DFT results

single gas-phase pair of neutral Ti and Hg atoms, lowest state identified, atoms colliding head-on, vs. initial relative kinetic energy / scalar-relativistic PBE0 (remark: not checked against measurements) / distance of closest approach (at 1 eV): 2.227 Å / distance of closest approach (at 3 eV): 2.012 Å / distance of closest approach (at 10 eV): 1.719 Å / distance of closest approach (at 30 eV): 1.430 Å / distance of closest approach (at 100 eV): 1.123 Å / distance of closest approach (at 300 eV): 0.876 Å
single gas-phase pair of neutral Cr and Re atoms, lowest state identified, atoms colliding head-on, vs. initial relative kinetic energy / scalar-relativistic Hartree-Fock (remark: not checked against measurements; lacks spin-orbit coupling, which matters here) / distance of closest approach (at 10 eV): 1.620 Å / distance of closest approach (at 30 eV): 1.319 Å / distance of closest approach (at 100 eV): 1.056 Å